Mg_Zn–V_Zn in wurtzite ZnO (P63mc) (charge -1, spin 1/2, about Cs symmetry, nucleus: Zn with 4 O at 1.93 to 2.00 Å, 2.0 Å from the atom with the most spin, mean of 2 alike) was studied in PBEsol on HSE06 geometries, where its ⁶⁷Zn quadrupolar coupling constant CQ equals 12.4 MHz and its net spin within the atom's Voronoi cell equals 0.011 electrons.